Simulation summary

- monoclinic HfO2 (P21/c), Ta on Hf's site next to interstitial N, in its lowest form at each charge: DD-r2SCAN (remark: the pair may not be bound; not checked against measurements) (2+/3+) CTL above the VBM 2.26 eV, pressure coefficient of the energy separation from the VBM up to the (+3/+2) level -15 meV/GPa, pressure coefficient of the (+3/+2) transition level relative to the conduction band, as depth below the CBM 23 meV/GPa